Computed values

crystal & case & theory & remark & thermochemical reaction threshold ΔE(0 K) [eV] \\
\hline
gas-phase ion-pair formation e⁻ + Rh(C5Me5)(cod) → Rh(C5Me5)⁻ + cod⁺ + e⁻ & cod: 1,5-cyclooctadiene & ωB97M-V//ωB97X-D3(BJ) & not checked against measurements; the double hybrid and the other functionals disagree & 11.69 \\